| compound | case | method | remark | result |
|---|---|---|---|---|
| adsorbed rhodium cluster of 2 atoms on clean RuAl(110) | most stable three-dimensional or standing geometry | PBEsol | - | minimum intra-cluster Rh-Rh bond length 2.25 Å; shortest interatomic distance to Ru in the surface 2.39 Å; cluster charge by Bader (QTAIM) partitioning -0.63 e; m_s of the cluster (Hirshfeld, net) 1.8 μB; cluster–support adhesion energy, E_adh (gas-phase cluster fixed in the adsorbed geometry as reference, positive for binding) 4.63 eV |
| adsorbed rhodium cluster of 4 atoms on clean MgO(100) | most stable three-dimensional or standing geometry | r2SCAN+rVV10 | - | minimum intra-cluster Rh-Rh bond length 2.37 Å; shortest interatomic distance to O in the surface 2.12 Å; cluster charge by Bader (QTAIM) partitioning -0.47 e; m_s of the cluster (Hirshfeld, net) 5.7 μB; cluster–support adhesion energy, E_adh (gas-phase cluster fixed in the adsorbed geometry as reference, positive for binding) 3.48 eV |
| 3-atom rhodium cluster adsorbed on the (2×1)-reconstructed Si(100) surface passivated by one OH and one H per dimer, with all OH aligned on one side of the row | putative ground state, reactive adsorption included | r2SCAN+rVV10 | may include a change of the surface itself; an atom lies within the surface; it reacts with the surface, and a lower structure may well be missing | minimum intra-cluster Rh-Rh bond length 2.95 Å; shortest interatomic distance to Si in the surface 2.22 Å; cluster charge by Bader (QTAIM) partitioning -3.35 e; m_s of the cluster (Hirshfeld, net) 0.0 μB; cluster–support adhesion energy, E_adh (gas-phase cluster fixed in the adsorbed geometry as reference, positive for binding) 13.65 eV |
| Rh_2 on NH-terminated TiN(111), NH filling every site of the next N layer | most stable three-dimensional or standing geometry | r2SCAN+rVV10 | an idealized termination | minimum intra-cluster Rh-Rh bond length 2.34 Å; shortest interatomic distance to N in the surface 2.03 Å; cluster charge by Bader (QTAIM) partitioning 0.01 e; m_s of the cluster (Hirshfeld, net) 1.6 μB; cluster–support adhesion energy, E_adh (gas-phase cluster fixed in the adsorbed geometry as reference, positive for binding) 2.10 eV |
| Rh_5 on clean Ta-terminated θ-TaN(0001) | most stable horizontal arrangement | PBEsol | - | minimum intra-cluster Rh-Rh bond length 2.90 Å; shortest interatomic distance to Ta in the surface 2.45 Å; cluster charge by Bader (QTAIM) partitioning -3.84 e; m_s of the cluster (Hirshfeld, net) 0.0 μB; cluster–support adhesion energy, E_adh (gas-phase cluster fixed in the adsorbed geometry as reference, positive for binding) 30.47 eV |
| Rh_2 adsorbed on Cl-covered α-cristobalite SiO2(101) (4.9 Cl/nm²) | most stable horizontal arrangement | r2SCAN+rVV10 | the flat form may be barely stable, or a saddle | minimum intra-cluster Rh-Rh bond length 2.39 Å; shortest interatomic distance to Cl in the surface 2.31 Å; cluster charge by Bader (QTAIM) partitioning 0.04 e; m_s of the cluster (Hirshfeld, net) 2.0 μB; cluster–support adhesion energy, E_adh (gas-phase cluster fixed in the adsorbed geometry as reference, positive for binding) 1.53 eV |
| a 6-atom Rh cluster on Ru(0001), with a quarter layer of O in hcp hollows (2×2) | lowest flat-lying form | r2SCAN+rVV10 | the slab's magnetism may be an artefact | minimum intra-cluster Rh-Rh bond length 2.48 Å; shortest interatomic distance to O in the surface 2.08 Å; cluster charge by Bader (QTAIM) partitioning 0.14 e; m_s of the cluster (Hirshfeld, net) 1.2 μB; cluster–support adhesion energy, E_adh (gas-phase cluster fixed in the adsorbed geometry as reference, positive for binding) 14.98 eV |